Simulation summary

1. MgZnSi in Pnma: r2SCAN abs. cross section per particle volume (small sphere in water, 400–700 nm) 4.6 μm²/μm³, abs. cross section per particle volume (small sphere in water, 700–1350 nm) 1.9 μm²/μm³
2. monoclinic AgI2Br in P21/c: r2SCAN+rVV10 ⟨V_Bader⟩(Ag) 21.7 Å^3, ⟨V_Bader⟩(I) 39.3 Å^3, ⟨V_Bader⟩(Br) 33.6 Å^3
3. rhombohedral NaZrS2 in R-3m: r2SCAN plasma energy ħω_p 3.94 eV, vF,rms 5.56 ×10⁵ m/s, figure of merit ρ0λ 18.1 ×10⁻¹⁶ Ω m², ωp,min 1.30 eV, maximum Drude plasma frequency 4.74 eV, ρ × λ (best axis) 12.5 ×10⁻¹⁶ Ω m²
4. tetragonal Ca5Sb3F in I4/mcm: r2SCAN+rVV10 shifted to the HSE06 gap calculated excess of the optical onset over the energy gap 0.10 eV, threshold energy for direct absorption of 10 per micrometer 1.83 eV, absorption coefficient at 589 nm from direct transitions 17 per μm, theoretical maximum power conversion efficiency of a 0.5 μm thick solar cell from direct absorption 28.2 %
5. tetragonal Na2CuSnSe4 in I-4: r2SCAN+rVV10 energy above hull (E_hull) 57 meV per atom, cohesive energy (E_coh) 3.29 eV per atom, volumetric mass density 4.44 g/cm3, formation energy with SOC -0.701 eV per atom
6. trigonal MgHfRh2Ga2 in P-3m1: r2SCAN real permittivity ε′ at 633 nm -3.6, imaginary part of the dielectric function at 633 nm 16
7. Sr2LaIr in Amm2: r2SCAN+rVV10 mean net atomic charge of Sr from Bader analysis 0.74 e, mean net atomic charge of La from Bader analysis 0.64 e, mean net atomic charge of Ir from Bader analysis -2.12 e
8. trigonal BaPdRhO6 in P312: r2SCAN ⟨V_Bader⟩(Ba) 25.9 Å^3, ⟨V_Bader⟩(Pd) 10.9 Å^3, ⟨V_Bader⟩(Rh) 10.0 Å^3, ⟨V_Bader⟩(O) 14.6 Å^3
9. monoclinic ScHf5N3 in C2/m: r2SCAN bulk modulus B 190 GPa
10. hexagonal HfNb2B6 in P6/mmm: r2SCAN free-carrier plasma energy without interband screening 7.13 eV, unscreened plasma energy (minimum over polarisation directions) 7.03 eV, lowest plasmon energy 23.33 eV, localised surface plasmon Q factor (−ε1/ε2) for 633 nm light 0.76, solar absorptance αs (opaque) 32 %, visible light transmittance of a 10 nm film 34 %
11. tetragonal TiCu4ZnAl2 in I41/amd: r2SCAN occupation n_3d per Ti atom 3.1, EF-referenced center of mass of the occupied Ti 3d partial DOS -2.03 eV, occupation n_3d per Cu atom 9.7, EF-referenced center of mass of the occupied Cu 3d partial DOS -3.89 eV, occupation n_3d per Zn atom 10, EF-referenced center of mass of the occupied Zn 3d partial DOS -8.05 eV
12. orthorhombic YPtGa4 in Cmcm: r2SCAN first-neighbor distance r(Pt–Ga) 2.46 Å, nearest-neighbour Ga–Ga distance 2.68 Å, first-neighbor distance r(Y–Ga) 2.83 Å